First-principles data

| compound | symmetry | case | functional | result |
|---|---|---|---|---|
| Ag3CuZn12 | P4/mmm | point defect Cd_{Zn} (site 2 of 5), 8.33% Cd substitution | r2SCAN | lattice constant a 3.932 Å; lattice constant c 15.34 Å; mean distance from the doped site to its 12 nearest neighbours 2.846 Å; change in volume per atom 3.107 % |
| InSbSe3 | - | free-standing 2D crystal | r2SCAN | lattice constant a 3.946 Å; lattice constant b 6.927 Å; height between the outermost atoms 6.942 Å |
| Ir3Zn | I4/mmm | point defect Ag_{Zn}, substitution level 1/8 | r2SCAN | lattice constant a 3.845 Å; lattice constant c 7.613 Å; mean distance from the doped site to its 12 nearest neighbours 2.737 Å; change in volume per atom 0.705 % |
| Au12In3Bi | Amm2 | - | r2SCAN | lattice constant a 4.715 Å; lattice constant b 12.47 Å; lattice constant c 10.37 Å |
| HfTi5N5 | C2/m | point defect Zr_{Ti} (site 1 of 3), 20% Zr substitution | r2SCAN | lattice constant a 9.835 Å; lattice constant b 4.280 Å; lattice constant c 6.194 Å; mean distance from the doped site to its 4 nearest neighbours 2.242 Å; change in volume per atom 4.351 % |
| RbGeF2Cl | P21/m | - | HSE06 | lattice constant a 5.688 Å; lattice constant b 6.248 Å; lattice constant c 7.561 Å; density 2.995 g/cm³; mean distance to the nearest neighbour 2.158 Å; β of the conventional cell 107.2 ° |
| RhCo2Ni9 | P4/mmm | point defect Au_{Rh}, substitution level 1/4 | PBEsol | lattice constant a 3.511 Å; lattice constant c 10.49 Å; mean distance from the doped site to its 12 nearest neighbours 2.558 Å; change in volume per atom 0.568 % |
| MgSiO3 perovskite | - | point defect Co_{Mg}, substitution level 1/8 | HSE06 | lattice constant a 4.917 Å; lattice constant b 6.892 Å; lattice constant c 4.784 Å; mean distance from the doped site to its 8 nearest neighbours 2.237 Å; change in volume per atom 0.292 % |